According to r²SCAN+rVV10, Y6PtTe2 (space group P-62m, hexagonal) (remark: metallic, and in good metals electrons carry most of the heat) has a bulk-to-shear modulus ratio of 2.03, a P-wave velocity VP of 4.03 km s⁻¹, a transverse acoustic velocity of 2.20 km s⁻¹, a mean sound velocity vm of 2.45 km s⁻¹, a Debye temperature TD of 244 K and a κph,min of 0.52 W/m·K.